Computed values

Formula, Space group, Case, Method, Remark, Transverse orbital magnetoresistance ratio averaged over three axes for field times mean free path of 100 T nm [%], Transverse orbital magnetoresistance ratio averaged over three axes for field times mean free path of 1000 T nm [%], "Orbital contribution to the longitudinal magnetoresistance at Bλ = 100 T nm, averaged over x, y and z [%]", "Orbital contribution to the longitudinal magnetoresistance at Bλ = 1000 T nm, averaged over x, y and z [%]"
Ni2VAl, Fm-3m, r2SCAN structure, HSE06 + Boltzmann transport with a constant mean free path, not checked against measurements; the lattice has imaginary phonons at 295 K in one or more functionals, 0.58, 33, 0.24, 4.5
cubic AlCu4, No. 198, r2SCAN structure, HSE06 + Boltzmann transport with a constant mean free path, not checked against measurements, 2.3, 49, 0.93, 16
orthorhombic IrV2B2, No. 58, "r2SCAN structure, axes c < a < b", r2SCAN + spin-orbit coupling + Boltzmann transport with a constant mean free path, not checked against measurements, 2.9, 66, 0.67, 13
hexagonal SnIrZr, No. 189, r2SCAN structure, LAK + Boltzmann transport with a constant mean free path, not checked against measurements, 0.62, 42, 0.20, 7.0
rhombohedral Zn3Au6Sr2, No. 167, r2SCAN structure, PBEsol + Boltzmann transport with a constant mean free path, not checked against measurements, 7.4, 120, 4.1, 54
orthorhombic Zn3Lu, No. 62, "r2SCAN structure, axes b < a < c", r2SCAN + spin-orbit coupling + Boltzmann transport with a constant mean free path, not checked against measurements, 4.5, 77, 0.82, 11
orthorhombic In11Ni6La5, No. 65, "r2SCAN structure, axes c < a < b", r2SCAN + Boltzmann transport with a constant mean free path, not checked against measurements, 3.1, 74, 1.4, 27
orthorhombic NiTa2Se5, -, "r2SCAN structure, axes a < b < c", r2SCAN + Boltzmann transport with a constant mean free path, "not checked against measurements; without dispersion, so weakly bound layers or chains may lie too far apart", 6.1, 84, 3.5, 23
monoclinic Cu8Rb3S6, No. 12, "r2SCAN structure, axes b < c < a", r2SCAN + Boltzmann transport with a constant mean free path, not checked against measurements, 1.9, 48, 1.6, 34
C15b Laves phase SnCu4Mg, -, r2SCAN structure, PBEsol + Boltzmann transport with a constant mean free path, not checked against measurements, 1.3, 60, 0.43, 12
hexagonal Sn2K, No. 194, r2SCAN structure, r2SCAN + Boltzmann transport with a constant mean free path, not checked against measurements, 2.4, 51, 1.1, 17
orthorhombic BiZr, No. 63, "r2SCAN structure, axes a < b < c", PBEsol + Boltzmann transport with a constant mean free path, not checked against measurements, 1.4, 35, 0.48, 9.0
L12 In3Sc, -, r2SCAN structure, r2SCAN + spin-orbit coupling + Boltzmann transport with a constant mean free path, not checked against measurements, 1.5, 37, 1.1, 21
hexagonal InTi2N, No. 194, r2SCAN structure, PBEsol + Boltzmann transport with a constant mean free path, not checked against measurements, 1.8, 47, 0.53, 9.3
tetragonal Cu2ScSi2, No. 139, r2SCAN structure, PBEsol + Boltzmann transport with a constant mean free path, not checked against measurements, 0.61, 21, 0.28, 9.8
YMoC2, Pnma, "r2SCAN structure, axes b < a < c", PBEsol + Boltzmann transport with a constant mean free path, not checked against measurements, 2.3, 66, 0.94, 21